Computed values

At the optPBE-vdW level, a neutral Fe vacancy in FePd2Ni5 (space group I4/mmm) (32-atom cell, from the pure elements) (remark: doubtful: it includes the strain energy of another functional's geometry) shows an energy of formation of 1.8 eV.

According to r²SCAN, a neutral In-on-Pd antisite in ZrPdIn<sub>2</sub> (space group P4/mmm) (32-atom cell, μ<sub>i</sub> = μ<sub>i</sub>(pure element)) has an energy of formation of 2.1 eV.